Crystal	Space group	System	Functional	Result
Ag2 K1 O4 V1	I4̄2m	-	hybrid DFT (HSE06)	unit-cell parameter a 5.824 Å; c-axis length 7.474 Å; ρ 4.844 g/cm3; mean NN distance 2.016 Å; average distance d_avg from Ag to the 4 nearest atoms 2.335 Å
GaAl5N4P2	P3m1	-	DFT (r2SCAN)	unit-cell parameter a 3.341 Å; c-axis length 16.52 Å
Ca2 In1 Rh4 Sb3	C222	Cd substitutional on Sb (5-fold site), on 1 of 9 sublattice sites	DFT (r2SCAN)	unit-cell parameter a 6.251 Å; b 6.229 Å; c-axis length 10.87 Å; average bond length at the dopant site (5 nearest neighbors) 2.700 Å; relative variation of the volume per atom 0.728 %
Cu3 Nb1 S2 Te2	Cmm2	P substitutional on S, on 1 of 8 sublattice sites	DFT (r2SCAN)	unit-cell parameter a 7.960 Å; b 8.285 Å; c-axis length 5.700 Å; average bond length at the dopant site (4 nearest neighbors) 2.321 Å; relative variation of the volume per atom 0.059 %
ordered In₀.₂Ga₀.₈Sb	Imm2	-	DFT (r2SCAN)	unit-cell parameter a 4.397 Å; b 21.99 Å; c-axis length 6.214 Å; ρ 5.540 g/cm3; mean NN distance 2.672 Å; closest atom–atom distance 2.656 Å
As3 S1 Te4 Y8	R3̄m	-	DFT (r2SCAN)	unit-cell parameter a 8.335 Å; c-axis length 21.16 Å
Ba1 In3 Ru1	R3̄m	Ir substitutional on Ru, on 1 of 7 sublattice sites	DFT (r2SCAN)	unit-cell parameter a 7.336 Å; c-axis length 8.981 Å; average bond length at the dopant site (6 nearest neighbors) 2.606 Å; relative variation of the volume per atom 0.052 %
In3As2Sb	P63mc	Sn substituting for As (site 1 of 2), 1 in 12	DFT (r2SCAN)	unit-cell parameter a 4.418 Å; c-axis length 22.04 Å; average bond length at the dopant site (4 nearest neighbors) 2.770 Å; relative variation of the volume per atom 1.090 %
D022 NbPd₃	-	Al substitutional on Pd (site 2 of 2), on 1 of 27 sublattice sites	DFT (r2SCAN)	unit-cell parameter a 3.880 Å; c-axis length 8.122 Å; average bond length at the dopant site (12 nearest neighbors) 2.776 Å; relative variation of the volume per atom 0.137 %
B3 ZnO	-	Ge substitutional on Zn, on 1 of 16 sublattice sites	DFT (r2SCAN)	unit-cell parameter a 4.587 Å; average bond length at the dopant site (4 nearest neighbors) 1.941 Å; relative variation of the volume per atom 1.610 %
Co1 Pd1 Ti2	P4/mmm	Nb substitutional on Ti, on 1 of 16 sublattice sites	DFT (r2SCAN)	unit-cell parameter a 2.895 Å; c-axis length 6.894 Å; average bond length at the dopant site (12 nearest neighbors) 2.772 Å; relative variation of the volume per atom 0.086 %
Sm1 Te6 Tl9	I4/m	Sb substitutional on Te (10-fold site), 16.7% Sb-doped	DFT (PBEsol)	unit-cell parameter a 8.620 Å; c-axis length 13.22 Å; average bond length at the dopant site (10 nearest neighbors) 3.436 Å; relative variation of the volume per atom -1.808 %